Calculated properties

zinc oxide in P63mc, intrinsic I_2 fault on the (0001) plane, ε_⊥ = +3% (tension positive), energies as enthalpies at the resulting constant normal stress | LDA on r2SCAN geometries | −eΔφ across the fault, going toward the cation face (φ = electrostatic potential): -0.103 eV
gas-phase ion-pair formation e⁻ + InH2(NMe3) → InH(NMe3)⁺ + H⁻ + e⁻ | r2SCAN-D4//ωB97X-D3(BJ) (remark: not checked against measurements) | reaction threshold energy from thermochemistry at 0 K: 7.66 eV
gas-phase dissociative electron attachment e⁻ + Nb(OMe) → Nb + OCH3⁻ | CCSD(T)//ωB97X-D3(BJ) (remark: not checked against measurements) | reaction threshold energy from thermochemistry at 0 K: 2.78 eV
Ta substituting for Ru at the Σ5 (310)[001] symmetric tilt grain boundary in CsCl-type RuAl, 1.18 solute atoms per nm² | PBEsol + Landauer transport (remark: the same calculation in r2SCAN missed its lab check on pure metals' clean boundaries; may not be converged) | excess specific resistance relative to the clean boundary: 0.080 fΩ m² | resistance-area product: 2.33 fΩ m² | mean electron reflection probability: 75.3 % | areal Landauer conductance: 0.3235 ×10¹⁵ S/m²